1. 3C-carborundum, interstitial silicon (Si_i), 3C polytype, charge +1, spin 1/2, about Cs symmetry, nucleus: C with 4 Si at 1.80 to 1.89 Å, 4.01 Å from the atom with the most spin: DD-PBE0 on HSE06 geometries (remark: this charge is never the stable one; the state is in doubt) isotropic ¹³C hyperfine coupling a 24.0 MHz, axial ¹³C hyperfine coupling b (A∥ = a + 2b) 1.29 MHz, net spin on the atom (in its Voronoi cell) 0.014 electrons
2. bare Cu(111), recoil ejection of Cu from the surface, kick along the outward normal to the Cu atom, which has 9 Cu-Cu bonds to the surface and is outermost, 0.66 nm² cell at 0 K: r²SCAN molecular dynamics (remark: not checked against measurements) outward kinetic energy left to the Cu once it has escaped (estimated after a recoil of 6.863 eV) 1.96 eV
3. ScAl7N8 in Cm, interstitial Co, an ordered alloy, with the pure elements as reservoirs: DFT-HSE06 (remark: a lower state may be missing; a hybrid suits this metal reservoir poorly; not checked against measurements) formation energy with Fermi level at valence band top (charge -1) 9.34 eV
4. hydroxylated monoclinic ZrO2(-111) surface (4.5 bridging OH/nm²), C atom (in C4H13N2OZr; bonded to 3 H and N; one of 4 alike) of the adsorbed product of the step O-Zr(NMe2)3* + H2O → O-Zr(NMe2)2(OH)* + HNMe2 (earlier: Zr(NMe2)4 binds at O-H and loses NMe2 as HNMe2), 0.75 nm⁻² coverage: PBEsol ΔSCF on r²SCAN+rVV10 geometries (remark: not checked against measurements; the product may have lower forms) core-level C 1s binding-energy shift (relative to C bonded to 3 H and N in gaseous Zr(NMe2)4) -0.92 eV
5. β-Si3N4(0001) with 6.0 NH2 and 6.0 NH per nm², band of the antisymmetric C-H stretch of CH3 bonded to N (the higher in wavenumber of 2 such; 3 modes per cell) at the reacting site after the step N-H* + SiMe2(NMe2)2 → N-SiMe(NMe2)2* + CH4, 1.5 nm² cell: rev-vdW-DF2 (remark: such values missed their lab check in r2SCAN+rVV10; the product may have lower forms) harmonic wavenumber (intensity-weighted mean) 3010 cm-1
6. clean hexagonal La2O3(0001) surface, reaction La* + Hhfac(g) → La(hfac)* + H* (on O) at a top La atom (originally bonded to 6 O), cell area 1.20 nm²: HSE06-D3(BJ)//r²SCAN+rVV10 (remark: not checked against measurements) reaction energy of the ligand's uptake -2.34 eV
7. a-In–Ga–Zn–O with cation ratio In:Ga:Zn = 1:3:2, O atom (bonded to 1 In and 2 Ga; 2.56 Å from the defect) at interstitial H (charge -1; as H on metal; nearest metals In at 1.8 Å, Zn at 2.2 Å, Zn at 2.9 Å, Zn at 2.9 Å and Ga at 3.1 Å): LAK on r²SCAN geometries (remark: such values missed their lab check; a learned potential made the glass; usually not the lowest form at this charge; includes a lasting rearrangement of the glass) quadrupole coupling C_Q of ¹⁷O 4.39 MHz
8. gaseous CHF3, name: trifluoromethane: binary-encounter-Bethe (BEB) theory on Hartree-Fock orbitals with an ωB97M-V threshold (remark: not checked against measurements; its ionization threshold is unsure) total electron-impact ionization cross section at 200 eV 4.37 Å², total electron-impact ionization cross section at 500 eV 2.96 Å², total electron-impact ionization cross section at 1000 eV 1.91 Å²
9. reaction SiCl* → Cl* + Si* on Si-terminated MnP-type RhSi(011) (axes b < a < c): RPBE//rev-vdW-DF2 (remark: not checked against measurements) reaction energy (each species adsorbed separately) -0.28 eV
10. clean molybdenum (110) versus OH-terminated amorphous HfO2 (6.7 OH/nm²), initial uptake of tetrakis(dimethylamido)hafnium after the inhibitor bis(dimethylamino)dimethylsilane (100 Pa; a full layer wherever it stays), P_prec = 10 Pa: transition-state theory on rev-vdW-DF2//r²SCAN+rVV10 (no better than guessing on published processes) (remark: this method missed its lab check on sticking probabilities; first steps on ideal surfaces, not a film's selectivity; one patch of a glass that a learned potential made; the limits are for a further step that takes 1 s or no time; this approach missed its lab check on selectivity; uptake on HfO2 is rough; uptake on Mo(110) may be too high) lower limit of log10 of the uptake rate on Mo(110) over that on HfO2 (150 °C) -9.8, lower limit of log10 of the uptake rate on Mo(110) over that on HfO2 (250 °C) -7.7, lower limit of log10 of the uptake rate on Mo(110) over that on HfO2 (350 °C) -6.3, upper limit of log10 of the uptake rate on Mo(110) over that on HfO2 (150 °C) -2.2, upper limit of log10 of the uptake rate on Mo(110) over that on HfO2 (250 °C) -1.5, upper limit of log10 of the uptake rate on Mo(110) over that on HfO2 (350 °C) -1.0
11. saturated AlN(10-10) with one Al–NH2 bond per topmost Al and one N–H bond per topmost N, band of the antisymmetric N-H stretch of weakly hydrogen-bonded NH2 bonded to Al (6 modes per cell) at the reacting site before the step N-H* + MoO2Cl2 → N-MoO2Cl* + HCl, simulation cell of 0.9 nm²: rev-vdW-DF2 (remark: not checked against measurements) infrared intensity (per cell, field normal to the surface) 2.0 km/mol
12. CO2 on O/Rh(211) at an O precoverage of 15.0 atoms/nm², A = 1.07 nm²: rev-vdW-DF2 (remark: the surface itself rearranges; the search may have missed a lower arrangement of the layer) net Bader charge on the adsorbate 0.00 e, work function change on adsorption 0.00 eV, highest harmonic wavenumber of the adsorbate 2334 cm-1
13. bare Al(111) following fluorine adsorption, 14.5 × 10¹⁴ cm⁻² F added, removal of one surface atom as AlF3(g), cell area 0.83 nm²: rev-vdW-DF2//r²SCAN+rVV10 (remark: not checked against measurements; a rebuilt layer, which a real surface needn't reach; an upper bound) removal energy (at the easiest site found, with any ligands taken from the surface) 2.23 eV
14. the gas-phase dissociation (SiMe2OMe)2O → (CH3)2SiOSi(CH3)2OCH3 + OCH3, parent molecule: 1,3-dimethoxytetramethyldisiloxane: r²SCAN-D4//ωB97X-D3(BJ) (remark: not checked against measurements) bond dissociation energy at 0 K 4.88 eV
15. Mo(110) (clean surface), surface Mo atom (bonded to 10 Mo, and to O of the adsorbate; 0.1 Å above the adsorbate-free surface's top heavy atom) beside intact adsorbed MeOH, 0.89 nm⁻² coverage: PBEsol ΔSCF on r²SCAN+rVV10 geometries (remark: at best metastable, as a reacted form is lower) core-level Mo 3d5/2 binding energy (from the Fermi level, calibrated to one measured line) 227.88 eV, core-level Mo 3d5/2 binding-energy shift (relative to the substrate's own line) -0.01 eV
16. first transition state for Si–N bond cleavage in Si(NH2)3-NHCH3 (SiCN cluster model) by HF in water, 3 further explicit waters, etchant at 1 mol/L, associative path; at this point: Si-F forms: B3LYP-D4/C-PCM Si-N distance (bond to the leaving group) 1.880 Å, magnitude of the imaginary frequency 161 cm-1, Si-F distance (forming bond) 2.310 Å, angle between the forming bond and the bond to the leaving group 76 degrees
17. a-In–Ga–Zn–O with cation ratio In:Ga:Zn = 2:2:1, 11 O atoms (those within 4 Å of the defect) at interstitial H (charge -1; as H on metal; nearest metals In at 1.9 Å, In at 2.0 Å, In at 2.8 Å, In at 3.1 Å and In at 3.4 Å): DFT-r2SCAN (remark: not checked against measurements; a learned potential made the glass; usually not the lowest form at this charge; without the cell's charged background, about 0.2 eV higher per unit of positive charge) mean initial-state O 1s binding-energy shift (relative to the same atoms without the defect) -0.06 eV
18. the gas-phase dissociative ionization e⁻ + RhCp(CO)(SMe2) → RhCp(CO) + Me2S⁺ + 2 e⁻: PBE0-D3(BJ)//ωB97X-D3(BJ) (remark: not checked against measurements; a ground state's spin is unsure) thermochemical threshold energy at 0 K 10.25 eV
19. slab model of the monoclinic HfO2 (-111) surface (P21/c, free-standing, 5 cation layers), surface substitution 3 O → 2 N, coverage 1 per 44 Å² on each side: r²SCAN+rVV10 (remark: not checked against measurements) mean bond length of N bound to 3 cations (at the surface) 2.15 Å, mean Bader charge of N bound to 3 cations (at the surface) -1.70 e, mean bond length of N bound to 4 cations (at the surface) 2.08 Å, mean Bader charge of N bound to 4 cations (at the surface) -1.63 e, mean bond length of O bound to 3 cations (at the surface) 2.14 Å, mean Bader charge of O bound to 3 cations (at the surface) -1.34 e
20. monolayer MoS2 capped with amorphous HfO2, O atom (bonded to 4 Hf at 2.06 to 2.44 Å; 4.2 Å from the defect's centre; 4.0 Å into the amorphous HfO2 from the interface) at an O vacancy (charge +2; 6.1 Å into the amorphous HfO2 from the interface) in a stack: PBEsol ΔSCF on HSE06+D3(BJ) geometries (remark: atoms' shifts narrowly missed their lab check; one small model of the interface; includes a wider rearrangement of the stack) core-level O 1s binding-energy shift (relative to the mean line inside the amorphous HfO2 without the defect) 0.61 eV, initial-state part of the O 1s shift (relative to the mean line inside the amorphous HfO2 without the defect) 0.61 eV, final-state (screening) part of the O 1s shift (relative to the mean line inside the amorphous HfO2 without the defect) 0.00 eV
21. NH2-terminated α-cristobalite SiO2(101) (4.9 NH2/nm²), band of the wag of NH2 bonded to Hf and Si (the lower in wavenumber of 2 such; one mode per cell) at the reacting site after the step N-H* + HfCl4 → N-HfCl3* + HCl, simulation cell of 1.6 nm²: HSE06-D3(BJ) (remark: not checked against measurements; one of several forms of this termination; the product may have lower forms) infrared intensity (per cell, field normal to the surface) 9.5 km/mol
22. elementary step NiO(acac)* → NiO* + acac* over the Ni(111) slab, acac: acetylacetonate: optB88-vdW//rev-vdW-DF2 (remark: this method puts whole depositions too far uphill) reaction energy (each species adsorbed separately) 0.71 eV
23. an isolated pair of neutral Ne and Ga atoms, lowest electronic state found, positive if the Ga end is positive: scalar-relativistic r²SCAN dipole moment (1 Å apart) -3.98 D, dipole moment (1.1 Å apart) -3.86 D, dipole moment (1.2 Å apart) -3.72 D, dipole moment (1.3 Å apart) -3.54 D, dipole moment (1.4 Å apart) -3.31 D, dipole moment (1.5 Å apart) -3.04 D
24. Co_i in amorphous InGaZnO4, in the +2 charge state, mean over the most stable site of each cell: DFT-r2SCAN (remark: a learned potential made the glass) Bader charge of Co 1.35 e, net spin moment 3 μB
25. H-passivated InN(0001), reaction H(g) + H* → H2(g) (abstraction by a radical) at a surface In atom, 3/4 ML H, 1.30 nm² supercell: RPBE//r²SCAN+rVV10 (remark: r2SCAN+rVV10 missed its lab check on barriers; no saddle was found) overall barrier (largest rise from any state to a later one, desorption included) 0.00 eV
26. single N-for-O substitution in amorphous-phase In2O3, site: O, original coordination: 4 In (2.12, 2.12, 2.18, 2.25 Å): DFT-r2SCAN (remark: a learned potential made the glass; not checked against measurements, and a related check on crystals missed; a single hole may be bound too weakly; one site in one model) effective correlation energy U -0.42 eV
27. the reaction CH3CCH2* → CH2CCH2* + H* on Al-terminated RuAl(100): RPBE//rev-vdW-DF2 activation barrier from the adsorbed reactant 1.39 eV
28. otherwise H-covered Si(001)-2×1, reaction Cl* + H* → HCl(g) (recombinative desorption) with one atom from each of two neighbouring top atoms that aren't dimerised (SiH-Cl and SiH-H), 2.36 nm² cell: transition-state theory on r²SCAN+rVV10 (remark: this method missed its lab check on barriers; a lower path may exist) log10 of the rate constant of crossing the barrier in s⁻¹ (400 °C) -2.4, log10 of the rate constant of crossing the barrier in s⁻¹ (600 °C) 1.1, log10 of the rate constant of crossing the barrier in s⁻¹ (800 °C) 3.4, log10 of the rate constant of crossing the barrier in s⁻¹ (1000 °C) 4.9
29. amorphous Si2N2O at surface coverages of 1.7 nm⁻² for NH2, 3.4 nm⁻² for OH and 3.4 nm⁻² for NH, band of the N-H stretch of NH bonded to two Si (2 modes per cell), simulation cell of 1.2 nm²: DFT-PBEsol (remark: not checked against measurements; one small patch, and a learned potential made the glass) infrared intensity (per cell, field normal to the surface) 41 km/mol
30. iridium in Fm-3m, substrate-free layer, 0.44 nm thick, parallel to the (111) plane, conduction along [1-21] at 300 K, 2 atomic planes thick: PBEsol + non-self-consistent spin-orbit coupling on rescaled r²SCAN geometries (remark: not checked against measurements) ballistic conductance per width (Fermi level shifted by -0.2 eV) 11.5 G₀/nm, ballistic conductance per width (Fermi level shifted by -0.1 eV) 11.6 G₀/nm, ballistic conductance per width (Fermi level shifted by +0.1 eV) 11.7 G₀/nm, ballistic conductance per width (Fermi level shifted by +0.2 eV) 10.7 G₀/nm
31. adsorbate-free α-Al2O3(0001), ordered monolayer of the phosphonic acid C18H39O3P (R-PO(OH)2 → RPO3H* + H*, R = octadecyl, H* on a surface anion): r²SCAN+rVV10 on rev-vdW-DF2 geometries (remark: not checked against measurements; a small difference, which magnifies errors; at one density or more, protons moved, so the layer isn't quite the equation's product; at one density or more, includes a rearrangement of the surface) reaction energy per added molecule (on going from 2.56 to 3.41 per nm², negative if favourable) -3.0 eV, reaction energy per added molecule (on going from 3.41 to 5.11 per nm², negative if favourable) -4.9 eV
32. P-doped silica glass (PSG, atomic P/Si = 1/8, Si32P4O74 supercell), reaction Si-O + HF → Si-F + H-O of one molecule with one Si-O bond, single typical site: bond length 1.6 Å, Si under attack with 4 O neighbors, departing O with 2 Si neighbors and a bond angle of 156°: rev-vdW-DF2 on r²SCAN+rVV10 geometries (remark: not checked against measurements; the glass is a bond-switching model) energy of the molecule beside the bond before it reacts (relative to the free gas and the empty glass) -0.45 eV